Calculated properties

Task: estimate the ωB97M-V//r2SCAN+rVV10 result for the reaction [C4H9O3P]H* + RuCp2 → [C4H9O3P]Ru(C5H5)* + CpH (RuCp2 = bis(cyclopentadienyl)ruthenium) at a full inhibitor layer of butylphosphonic acid (bound by BuPO3H2 + OH* → PC4H10O3* + H2O; 0.7 per nm²) on amorphous SiO2 with a methylated surface, used as a model of SiOCH, having 2.8 Si-CH3 and 1.4 OH per square nanometer (1.45 nm² cell) (remark: not checked against measurements; one patch of a glass that a learned potential made; the slab may have a lower form).
Answer: TS energy relative to separated reactants 1.86 eV, E_TS − E_IS, with the adsorbed state as initial state (IS) 2.69 eV, reaction energy from the separated reactants to the adsorbed products 0.76 eV and reaction energy to the fully separated products, referenced to the separated reactants 1.78 eV

Task: estimate the HSE06 ΔSCF on r2SCAN+rVV10 geometries result for a surface O atom (bonded to 3 Ga; 1.5 Å below the surface's top heavy atom) of clean amorphous InGaZnO4 (remark: its lab check passed, but had no case like this; one small patch, and a learned potential made the glass).
Answer: O 1s core ionization energy (vacuum-level reference, calibrated using one measured peak) 537.17 eV and O 1s relative binding energy (substrate line set to zero) 1.12 eV

Task: estimate the r2SCAN+rVV10 result for H2O2 on fluorinated monoclinic HfO2(001) with F_br at 7.6 nm⁻² (coverage 0.95 per nm², intact) (remark: not checked against measurements; one of several forms of this termination; the surface is metastable, as it has a lower form).
Answer: ΔE_ads (negative means binding) -1.55 eV

Task: estimate the harmonic transition-state theory on RPBE//rev-vdW-DF2 result for dissociation of adsorbed BHOC(CF3)(CHC(CF3)(O)) into adsorbed BOC(CF3)(CHC(CF3)(O)) and an adsorbed H atom on the (0001) surface of Ru.
Answer: log10 k_fwd (s⁻¹) at 200 °C 11.5, log10 k_fwd (s⁻¹) at 300 °C 11.9, log10 k_fwd (s⁻¹) at 400 °C 12.1 and log10(k_rev/s⁻¹) at 300 °C, per site at unit coverages 11.7